DFT results

crystal	symmetry	functional	remark	formation energy from the elements [eV per atom]
Co$_8$Pt$_3$	C2/m, No. 12	SevenNet-0 (machine-learned potential)	-	-0.06
Ca3Sc2O7	I4/mmm	LAK	-	-2.97
LaAuZn$_2$Si	Imm2, No. 44	SCAN	doubtful: it includes the strain energy of another functional's geometry	-0.65
Mg$_2$GeSn$_3$O$_6$	Cm, No. 8	HSE06	-	-1.59